Calculated properties

MgAl2Se4 (space group No. 111) by r2SCAN+D3(BJ) -> electron effective mass 0.25 m_e
In3Al4As7 (space group R3m) by PBEsol -> electron effective mass 0.05 m_e